Calculated properties

[DFT-PBEsol] AlCu2Ni(100) slab (I4/mmm, No. 139), 5.3 Å thick layer: D(E) averaged from about 0.2 eV below to about 0.2 eV above E_F = 0.444 states/eV per atom
[r2SCAN+D4] CaMg3 (P63/mmc), (10-11) surface, 11.8 Å film: D(E) averaged from about 0.2 eV below to about 0.2 eV above E_F = 0.616 states/eV per atom
[DFT-PBEsol] GePt2Si2 (P2_1/m, No. 11): D(E) averaged from about 0.2 eV below to about 0.2 eV above E_F = 0.312 states/eV per atom
[DFT-PBEsol] AlHf6N (R-3, No. 148): D(E) averaged from about 0.2 eV below to about 0.2 eV above E_F = 0.831 states/eV per atom, isotropic shear modulus μ (Hill approximation) = 53.73 GPa, Young's modulus (Voigt–Reuss–Hill average) = 142.0 GPa, elastic constant C11 = 208.0 GPa, elastic constant C12 = 92.69 GPa, elastic constant C13 = 85.27 GPa
[PBEsol+SOC] Fe2MnNi(110) slab (P4mm, No. 99), 3.4 Å thick layer: D(E) averaged from about 0.2 eV below to about 0.2 eV above E_F = 1.241 states/eV per atom, maximum atom-resolved spin moment = 3.562 μ_B, magnitude of the largest atomic orbital magnetic moment = 0.066 μ_B
[DFT-PBEsol] CrNiP(010) slab (Pnma, No. 62), 5.2 Å thick layer (remark: not the ground state): D(E) averaged from about 0.2 eV below to about 0.2 eV above E_F = 0.742 states/eV per atom, near-E_F spin polarization = 20.70 %, maximum atom-resolved spin moment = 2.739 μ_B
[DFT (r2SCAN)] Ca2CuMg2, slab model of the (11-20) surface, thickness: approx. 8 Å, indexing: ordered cell, substitution: Sr for outermost Ca: D(E) averaged from about 0.2 eV below to about 0.2 eV above E_F = 0.829 states/eV per atom
[DFT (r2SCAN)] Ag2Ba2Ca3 (C2/m, No. 12): D(E) averaged from about 0.2 eV below to about 0.2 eV above E_F = 0.855 states/eV per atom
[MS-B86bl] Zr2WTiTe8 (C2/m), sheet, 1 layer: D(E) averaged from about 0.2 eV below to about 0.2 eV above E_F = 0.630 states/eV per atom
[HISS] ordered InAs0.5Sb0.5(100) slab (P4/nmm, No. 129), 11.3 Å thick layer: D(E) averaged from about 0.2 eV below to about 0.2 eV above E_F = 0.345 states/eV per atom
[r2SCAN+D3(BJ)] MgSc5Ir4 (P4/mmm), (110) surface, 6.6 Å film: D(E) averaged from about 0.2 eV below to about 0.2 eV above E_F = 0.687 states/eV per atom
[DFT-PBEsol] Al2WZn(100) slab (I-4m2, No. 119), 3.7 Å thick layer: D(E) averaged from about 0.2 eV below to about 0.2 eV above E_F = 0.759 states/eV per atom
[DFT (r2SCAN)] Ca8In2Pt(001) slab (C2/m, No. 12), 6.7 Å thick layer: D(E) averaged from about 0.2 eV below to about 0.2 eV above E_F = 1.069 states/eV per atom
[DFT-PBEsol] Al5Ir4Pt(110) slab (P4/mmm, No. 123), 4.1 Å thick layer: D(E) averaged from about 0.2 eV below to about 0.2 eV above E_F = 0.601 states/eV per atom
[HISS] Al4Ni3Pt(100) slab (I4/mmm, No. 139), 4.1 Å thick layer: D(E) averaged from about 0.2 eV below to about 0.2 eV above E_F = 0.404 states/eV per atom
[DFT (r2SCAN)] GdLa2O3(10-10) slab (P-3m1, No. 164), 6.1 Å thick layer: D(E) averaged from about 0.2 eV below to about 0.2 eV above E_F = 0.350 states/eV per atom, near-E_F spin polarization = -2.74 %
[DFT-PBEsol] C3Ta3W(11-20) slab (R3m, No. 160), 4.6 Å thick layer: D(E) averaged from about 0.2 eV below to about 0.2 eV above E_F = 0.544 states/eV per atom
[DFT-PBEsol] Al3FeSi2Zr3 (P-62m, No. 189): D(E) averaged from about 0.2 eV below to about 0.2 eV above E_F = 0.691 states/eV per atom, isotropic shear modulus μ (Hill approximation) = 86.22 GPa, Young's modulus (Voigt–Reuss–Hill average) = 214.5 GPa, elastic constant C11 = 225.9 GPa, elastic constant C12 = 90.37 GPa, elastic constant C13 = 96.19 GPa
[hybrid DFT (HSE06)] CoGe2Hf2(100) slab (P4/mbm, No. 127), 12.4 Å thick layer: D(E) averaged from about 0.2 eV below to about 0.2 eV above E_F = 0.237 states/eV per atom
[DFT-PBEsol] Hf4InRh (P4/mmm, No. 123): D(E) averaged from about 0.2 eV below to about 0.2 eV above E_F = 0.704 states/eV per atom
[DFT (r2SCAN)] CrGeMn2N(100) slab (I4/mcm, No. 140), 10.3 Å thick layer: D(E) averaged from about 0.2 eV below to about 0.2 eV above E_F = 0.553 states/eV per atom, near-E_F spin polarization = 4.99 %, maximum atom-resolved spin moment = 3.491 μ_B
[DFT-PBEsol] Al4CaNi2Sc(010) slab (Amm2, No. 38), 4.0 Å thick layer: D(E) averaged from about 0.2 eV below to about 0.2 eV above E_F = 0.835 states/eV per atom
[DFT (r2SCAN)] SrZn, slab model of the (001) surface, roughly 12 Å in thickness, outermost Zn sites occupied by Si (remark: doubtful: the cells may differ in a second way, such as a distortion that only some of them made, so their differences needn't come from the stated change): D(E) averaged from about 0.2 eV below to about 0.2 eV above E_F = 0.741 states/eV per atom
[rev-vdW-DF2] CaCuPtGe2 (I-4m2), (100) surface, 8.4 Å film: D(E) averaged from about 0.2 eV below to about 0.2 eV above E_F = 0.476 states/eV per atom
[hybrid DFT (HSE06)] Ga (Cmcm), (010) surface, 12.0 Å film: D(E) averaged from about 0.2 eV below to about 0.2 eV above E_F = 0.368 states/eV per atom
[DFT (LDA)] Mg2Ag3In (P-3m1), (11-20) surface, 7.0 Å film (remark: doubtful): D(E) averaged from about 0.2 eV below to about 0.2 eV above E_F = 0.416 states/eV per atom
[hybrid DFT (HSE06)] NpOSe (P4/nmm, No. 129) (remark: doubtful): D(E) averaged from about 0.2 eV below to about 0.2 eV above E_F = 0.556 states/eV per atom, near-E_F spin polarization = 97.69 %
[MS0] ordered YGa1.5Al1.5(10-11) slab (R-3m, No. 166), 10.4 Å thick layer: D(E) averaged from about 0.2 eV below to about 0.2 eV above E_F = 0.416 states/eV per atom
[hybrid DFT (HSE06)] PtRh3(100) slab (I4/mmm, No. 139), 9.5 Å thick layer: D(E) averaged from about 0.2 eV below to about 0.2 eV above E_F = 1.000 states/eV per atom
[DFT-PBEsol] BaCu2In (P63/mmc), (10-10) surface, 11.7 Å film (remark: doubtful): D(E) averaged from about 0.2 eV below to about 0.2 eV above E_F = 0.607 states/eV per atom
[hybrid DFT (HSE06)] AuGeLaZn2(100) slab (I4mm, No. 107), 4.2 Å thick layer: D(E) averaged from about 0.2 eV below to about 0.2 eV above E_F = 0.628 states/eV per atom
[HSE03] Fe5PdPt4 (P4/mmm, No. 123): D(E) averaged from about 0.2 eV below to about 0.2 eV above E_F = 0.456 states/eV per atom, near-E_F spin polarization = -52.99 %, maximum atom-resolved spin moment = 3.482 μ_B